When a surface Mg atom (bonded to 5 O, and to C of the adsorbate; 0.2 Å above the adsorbate-free surface's top heavy atom) beside intact adsorbed hexafluorobutadiene on MgO(100) (clean surface) (coverage 0.71 per nm²) is calculated with PBEsol ΔSCF on r2SCAN+rVV10 geometries (remark: its lab check passed, but had no case like this; at best metastable, as a reacted form is lower), the core-level Mg 2p3/2 binding-energy shift (relative to the substrate's own line) is 0.70 eV.